Calculated properties

Rh6Be5As in #65 by r²SCAN => dNN(Rh–Be) 2.33 Å, dNN(Rh–As) 2.45 Å
Sr4BiSbO in I4mm by r²SCAN+rVV10 => dNN(Sr–O) 2.49 Å, dNN(Sr–Sb) 3.28 Å, dNN(Sr–Bi) 3.46 Å
Y8Ge3CTe4 in #166 by r²SCAN+rVV10 => dNN(Y–C) 2.66 Å, dNN(Y–Ge) 2.85 Å, dNN(Y–Te) 3.09 Å
RbK3Ru2O8 in #164 by r²SCAN => dNN(Ru–O) 1.75 Å, dNN(K–O) 2.49 Å, dNN(Rb–O) 2.70 Å
MgMoO4 in #141 by r²SCAN => dNN(Mo–O) 1.77 Å, dNN(Mg–O) 2.04 Å
CuAu4Zn2Al in #166 by r²SCAN => dNN(Au–Zn) 2.67 Å, dNN(Au–Al) 2.68 Å, dNN(Cu–Au) 2.73 Å
RbTi3NbO9 in #31 by r²SCAN => dNN(Ti–O) 1.76 Å, dNN(Nb–O) 1.86 Å, dNN(Rb–O) 2.93 Å
HfNb in #11 by r²SCAN => shortest Nb–Nb distance 2.77 Å, dNN(Hf–Nb) 2.94 Å
RbAgMnCl4 in #11 by r²SCAN+U+rVV10 => dNN(Mn–Cl) 2.34 Å, dNN(Ag–Cl) 2.56 Å, dNN(Rb–Cl) 3.23 Å
PdAu5Zn8 in #82 by r²SCAN => dNN(Pd–Zn) 2.58 Å, dNN(Au–Zn) 2.61 Å
Ti2Ni2CuAl5 in P4/mbm by r²SCAN => dNN(Ni–Al) 2.35 Å, dNN(Ti–Ni) 2.49 Å, dNN(Cu–Al) 2.65 Å
La2ScMg in #99 by r²SCAN => dNN(Sc–Mg) 3.13 Å, dNN(La–Mg) 3.49 Å, dNN(La–Sc) 3.51 Å
Cs2CaU2O7 in I4/mmm by r²SCAN+U => dNN(U–O) 2.00 Å, dNN(Ca–O) 2.82 Å, dNN(Cs–O) 3.11 Å
MgAuGa in #189 by r²SCAN => dNN(Au–Ga) 2.66 Å, dNN(Mg–Au) 2.81 Å
Sc3Pd2Pt in #164 by r²SCAN => dNN(Sc–Pt) 2.83 Å, dNN(Sc–Pd) 2.84 Å
Sc6MgIn in #123 by r²SCAN => dNN(Sc–In) 3.20 Å, shortest Sc–Sc distance 3.20 Å, dNN(Sc–Mg) 3.21 Å
HfAu2Zn3 in #191 by r²SCAN => shortest Zn–Zn distance 2.55 Å, dNN(Au–Zn) 2.66 Å, dNN(Hf–Au) 2.94 Å
Zr3TiAu4 in #99 by r²SCAN => dNN(Zr–Au) 2.81 Å, dNN(Ti–Au) 2.83 Å
C7H7IN2O3 in #2 by r²SCAN+rVV10 => dNN(H–N) 1.01 Å, dNN(C–H) 1.08 Å, dNN(O–N) 1.24 Å, dNN(C–N) 1.33 Å, dNN(C–O) 1.35 Å, shortest C–C distance 1.37 Å
YPdIn4 in Cmcm by r²SCAN => dNN(Pd–In) 2.69 Å, shortest In–In distance 3.02 Å, dNN(Y–In) 3.14 Å
Ca2Pt3Ga in #166 by r²SCAN => dNN(Pt–Ga) 2.61 Å, dNN(Ca–Pt) 3.03 Å
Ca2NiGe2 in #12 by r²SCAN => dNN(Ni–Ge) 2.41 Å, dNN(Ca–Ge) 2.99 Å
Pd2AuTe6 in P-31m by r²SCAN+rVV10 => dNN(Pd–Te) 2.72 Å, dNN(Au–Te) 2.82 Å
ScZr2Sn2 in #127 by r²SCAN => dNN(Zr–Sn) 2.92 Å, dNN(Sc–Sn) 2.96 Å